DFT results

The recoil ejection of HfF from the surface of rearranged form of amorphous HfO2 with F, then modified (O replaced by 2 F: 1.7 per nm²) (kick along the outward normal to the group HfF as a whole, which has 5 Hf-O and 2 Hf-F bonds to the surface and whose Hf lies 3.35 Å below the highest atom, 1.19 nm² cell at 0 K, one trajectory after a recoil of 18.64 eV) was studied in r²SCAN molecular dynamics (remark: may be off, as the trajectory didn't conserve energy well; a learned potential made the glass), where its outgoing polar angle θ_out of HfF3O at the point of escape equals 17 degrees, its in-plane centre-of-mass kinetic energy of the HfF3O group as it comes free equals 0.29 eV, its internal kinetic energy of HfF3O at the moment of escape equals 1.62 eV, its slab kinetic energy as HfF3O clears the surface equals 2.22 eV and its maximum displacement magnitude among slab atoms when the HfF3O has just cleared the surface equals 1.37 angstrom.